Calculated properties

Q: What does PBEsol give for AlIn6AsSb6 (space group Imm2)?
A: The cell volume per atom is 32.7 A^3/atom.

Q: What does HSE06 give for GaRh3 (space group I4/mmm)?
A: The DOS near E_F (about ±0.2 eV) is 0.316 states/eV per atom and the mean carrier speed at the Fermi energy is 4.047 10⁵ m/s.

Q: What does PBEsol give for MgBi2O6 (space group C2/m) (remark: without LO-TO splitting)?
A: The highest Γ-point phonon frequency is 651 1/cm.

Task: estimate the HSE06 result for HgSnS2 (space group P-3m1) (remark: doubtful: it includes the strain energy of another functional's geometry).
Answer: formation energy from the elements -0.29 eV atom⁻¹